First-principles data

Q: What does PET-OMAD-S (machine-learned potential) give for In3Al2N2P3 in R3m (+2.4% uniaxial strain along [1-100])?
A: The strain energy per atom is 3.660 meV/atom and the uniaxial normal stress (compression negative) is 2.583 GPa.

Q: What does r2SCAN+SOC give for Pd2In3 in P-3m1 (+2.4% uniaxial strain along [0001], other dimensions held) (remark: doubtful)?
A: The strain energy per atom is 6.173 meV/atom.